compound  space group  case  method  remark  result
orthorhombic PbHfS<sub>3</sub>  Pnma  for T = 300 K  r²SCAN+rVV10  -  lattice thermal conductivity κ<sub>L</sub> 1.5 W m⁻¹ K⁻¹; isotopically pure lattice thermal conductivity 1.5 W m⁻¹ K⁻¹; phonon thermal conductivity κ<sub>ph</sub> in grains of size 100 nm 1.1 W m⁻¹ K⁻¹; phonon thermal diffusivity 0.93 mm²/s; C<sub>V</sub> 1.63 MJ/(m³ K); heat-capacity-weighted phonon–phonon linewidth in per cent of frequency 3.4
PtTe2  P-3m1  at 600 K  r²SCAN+rVV10  metallic, and in good metals electrons carry most of the heat; by r2SCAN, their part is 22 W/(m K) at 300 K; the lattice part leaves out scattering by electrons, so may be too high  lattice thermal conductivity along the a axis 8.5 W m⁻¹ K⁻¹; lattice thermal conductivity along the b axis 8.5 W m⁻¹ K⁻¹; κ<sub>L</sub>,c 1.6 W m⁻¹ K⁻¹
monoclinic Cr(SO<sub>4</sub>)F  C2/c  for T = 600 K  r²SCAN+U  -  lattice thermal conductivity κ<sub>L</sub> 3.0 W m⁻¹ K⁻¹; isotopically pure lattice thermal conductivity 3.0 W m⁻¹ K⁻¹; phonon thermal conductivity κ<sub>ph</sub> in grains of size 100 nm 2.6 W m⁻¹ K⁻¹; phonon thermal diffusivity 0.96 mm²/s; C<sub>V</sub> 3.12 MJ/(m³ K); heat-capacity-weighted phonon–phonon linewidth in per cent of frequency 5.2
orthorhombic SrHo<sub>2</sub>S<sub>4</sub>  Pnma  for T = 300 K  r²SCAN  -  lattice thermal conductivity along the a axis 1.5 W m⁻¹ K⁻¹; lattice thermal conductivity along the b axis 3.9 W m⁻¹ K⁻¹; κ<sub>L</sub>,c 2.0 W m⁻¹ K⁻¹